At the r2SCAN level, TiIr2Pt (space group P4/mmm) shows a formation energy of -0.84 eV atom⁻¹.
At the r2SCAN+rVV10 level, monoclinic C₁₂H₁₀FN₃O (space group P2₁) shows a formation energy of -0.06 eV atom⁻¹.
According to r2SCAN, rhombohedral Fe₉NbTi₂ (space group R-3m) has a formation energy of -0.04 eV atom⁻¹.
At the r2SCAN level, tetragonal Al₇Ba₂Si (space group P-4m2) shows a formation energy of -0.26 eV atom⁻¹.
According to r2SCAN+rVV10, monoclinic O₃PtSe (space group P2₁/m) has a formation energy of -0.62 eV atom⁻¹.
At the r2SCAN+U+rVV10 level, LiTiBr4 (space group P2/m) shows a formation energy of -1.54 eV atom⁻¹.
At the r2SCAN level, ErFe2Ge2 (space group I4/mmm) shows a formation energy of -0.47 eV atom⁻¹.
According to r2SCAN, tetragonal GeNiPt₂ (space group P4/mmm) has a formation energy of -0.27 eV atom⁻¹.
According to r2SCAN+U, CoPdO4 (space group P21/c) has a formation energy of -0.68 eV atom⁻¹.
At the r2SCAN level, tetragonal AgLa₂ (space group I4/mcm) shows a formation energy of -0.15 eV atom⁻¹.
According to r2SCAN, tetragonal Ca₂Ge₃Ni₄Ru (space group P-4m2) has a formation energy of -0.40 eV atom⁻¹.
At the r2SCAN level, Ca3Np2PuN6 (space group C2/m) shows a formation energy of -1.50 eV atom⁻¹.
According to r2SCAN+rVV10, antiperovskite AuORb₃ has a formation energy of -0.74 eV atom⁻¹.
At the r2SCAN level, monoclinic K₅O₆Re (space group C2/m) shows a formation energy of -1.84 eV atom⁻¹.
At the r2SCAN+rVV10 level, LaSBr (space group P21/c) shows a formation energy of -2.44 eV atom⁻¹.
At the r2SCAN+U level, Ce2BrCl5 (space group Pm) shows a formation energy of -2.64 eV atom⁻¹.
At the r2SCAN level, hexagonal C₂SbTi₄Zn (space group P-6m2) shows a formation energy of -0.68 eV atom⁻¹.
According to r2SCAN+U, triclinic CuLi₂O₁₂P₄ (space group P-1) has a formation energy of -2.32 eV atom⁻¹.
At the r2SCAN level, orthorhombic AuCu₂Ge (space group Pnma) shows a formation energy of 0.07 eV atom⁻¹.
At the r2SCAN+rVV10 level, CsVH2Cl8 (space group C2/m) shows a formation energy of -1.25 eV atom⁻¹.
At the r2SCAN level, monoclinic BaF₈La₂ (space group C2/m) shows a formation energy of -4.39 eV atom⁻¹.
At the r2SCAN level, La3Mg (space group I4/mmm) shows a formation energy of -0.04 eV atom⁻¹.
According to r2SCAN, rhombohedral Mo₂V₂W (space group R-3m) has a formation energy of -0.12 eV atom⁻¹.
At the r2SCAN+rVV10 level, HoYCBr2 (space group P3m1) shows a formation energy of -1.57 eV atom⁻¹.
According to r2SCAN, Ba2MgPtO6 (space group Fm-3m) has a formation energy of -2.10 eV atom⁻¹.
At the r2SCAN+rVV10 level, rhombohedral I₆MgRb₂Sr (space group R-3) shows a formation energy of -1.61 eV atom⁻¹.
According to r2SCAN, monoclinic AlCa₂Ir₂Zn₃ (space group Cm) has a formation energy of -0.49 eV atom⁻¹.
At the r2SCAN level, orthorhombic Co₃NbTi₂ (space group Imma) shows a formation energy of -0.30 eV atom⁻¹.
According to r2SCAN+rVV10, triclinic C₈H₁₈Cu₃N₁₂O₆S₂ (space group P-1) has a formation energy of -0.15 eV atom⁻¹.
At the r2SCAN level, orthorhombic Cd₃O₄Yb (space group Cmmm) shows a formation energy of -1.79 eV atom⁻¹.
According to r2SCAN+U+rVV10, Cs3Ag2CoCl9 (space group P-3m1) has a formation energy of -1.41 eV atom⁻¹.
At the r2SCAN level, hexagonal FeSn₂Y₆ (space group P-62m) shows a formation energy of -0.47 eV atom⁻¹.